Calculations on an O atom (bonded to 1 In and 3 Zn; 3.09 Å from the defect) at an O vacancy holding one H (charge +1; as H on metal; the missing O was bonded to 4 Zn; nearest metals Zn at 1.7 Å, Zn at 2.0 Å, Zn at 2.4 Å, Zn at 2.6 Å and Zn at 3.4 Å) in indium zinc oxide (amorphous, 1 In per 3 Zn) with r²SCAN (remark: such values missed their lab check; a learned potential made the glass; includes a lasting rearrangement of the glass) yield a quadrupole coupling C_Q of ¹⁷O of -2.36 MHz and a field-gradient asymmetry η of 0.44.
Calculations on In2O3:Ga (Ia-3, 6.25% of In sites, [Ga] = 1.9×10²¹ cm⁻³) (neutral dopant in a periodic supercell, site coordinated by 6 O, undoped r2SCAN lattice parameters, site symmetry -3, without SOC) with TASK on r2SCAN geometries (remark: the same calculation in HSE06 missed its lab check; another form is close in energy, and other methods may prefer it) yield a calculated change in the band gap on doping (between the host-like band edges) of -0.050 eV.
With r2SCAN+rVV10, we obtain for (cyclopentadienyl)tris(dimethylamido)hafnium adsorbed on a full inhibitor layer of diethyl sulfide (bound by Et2S → C4H9S* + ½ H2; 2.7 per nm²), less one molecule per cell, on clean Cu(111) (lateral cell area: 1.48 nm²) a shortest distance from the molecule's C to the surface's Cu of 2.72 Å, a height of the precursor's Hf above the undisturbed layer's top heavy atom of 1.4 Å and a net Bader charge of the adsorbed molecule of 0.00 e.
Calculations on the gas-phase dissociative ionization e⁻ + SiPhCl3 → SiCl3⁺ + Ph + 2 e⁻ with ωB97M-V//ωB97X-D3(BJ) (remark: not checked against measurements) yield a thermochemical threshold energy at 0 K of 12.20 eV.